DFT results

Ga2In2Se3Te (P3m1), (0001) in-plane biaxial strain of -2.4% by r²SCAN+D3(BJ) => a 3.872 Å, c-axis lattice parameter 16.99 Å, mass per unit volume 5.522 g/cc, mean distance to the closest neighbouring atom 2.579 Å, d_min(Se–first shell) 2.499 Å, first-shell Se bond distance (max.) 2.611 Å
Cr3F6O4Pb (Fm-3m) by PBE+U => a 10.51 Å
GaInSSe (P3m1), (0001) in-plane biaxial strain of -2.4% by PBE+D3(BJ) => a 3.729 Å, c-axis lattice parameter 32.60 Å, mass per unit volume 5.001 g/cc, mean distance to the closest neighbouring atom 2.486 Å, d_min(Se–first shell) 2.462 Å, first-shell Se bond distance (max.) 2.602 Å
Cu3V2Sb4 (P63/mmc), -1.5% uniaxial strain along [1-100] by r2SCAN => a 8.435 Å, c-axis lattice parameter 5.275 Å, mass per unit volume 7.888 g/cc, mean distance to the closest neighbouring atom 2.618 Å, d_min(Cu–first shell) 2.637 Å, first-shell Cu bond distance (max.) 2.866 Å
GaInSb2 (P3m1) by PBE => a 4.531 Å, c-axis lattice parameter 7.479 Å, mass per unit volume 5.345 g/cc, mean distance to the closest neighbouring atom 2.744 Å, closest interatomic contact involving gallium 2.703 Å
Hf3Zr2N5 (R-3m), at 4 GPa by r2SCAN => a 3.193 Å, c-axis lattice parameter 39.29 Å, mass per unit volume 11.31 g/cc, mean distance to the closest neighbouring atom 2.238 Å, d_min(N–first shell) 2.209 Å, first-shell N bond distance (max.) 2.310 Å
brannerite-type CuO6V2 (C2/m) by PBEsol (remark: doubtful) => a 9.169 Å, b lattice parameter 3.528 Å, c-axis lattice parameter 6.312 Å, mass per unit volume 4.593 g/cc, mean distance to the closest neighbouring atom 1.739 Å, angle β between the conventional lattice vectors a and c 112.2 °
IrRhCu6 (P-6m2) by r2SCAN => a 5.183 Å, c-axis lattice parameter 4.194 Å, mass per unit volume 11.51 g/cc, mean distance to the closest neighbouring atom 2.565 Å
Cl2F2Ti (Cmmm), (010) in-plane biaxial strain of +1% by r²SCAN+D3(BJ) => a 3.924 Å, b lattice parameter 14.86 Å, c-axis lattice parameter 3.920 Å, mass per unit volume 2.277 g/cc, mean distance to the closest neighbouring atom 2.066 Å, d_min(Ti–first shell) 1.960 Å
Hf3O8Zr (P-4m2), (001) in-plane biaxial strain of +1.2% by PBE => a 3.640 Å, c-axis lattice parameter 10.44 Å, mass per unit volume 9.062 g/cc, mean distance to the closest neighbouring atom 2.079 Å, d_min(Hf–first shell) 2.077 Å, first-shell Hf bond distance (max.) 2.077 Å
TaTe4W, 2D sheet by PBE => a 3.364 Å, b lattice parameter 6.534 Å, mean distance to the closest neighbouring atom 2.785 Å, out-of-plane distance between the outermost atoms 4.300 Å, d_min(Ta–first shell) 2.771 Å, first-shell Ta bond distance (max.) 2.939 Å
O8TiV2W (P2/m), -3% strain applied along the [001] axis by PBE => a 4.774 Å, b lattice parameter 2.917 Å, c-axis lattice parameter 9.101 Å, mass per unit volume 6.048 g/cc, mean distance to the closest neighbouring atom 1.936 Å, d_min(W–first shell) 1.924 Å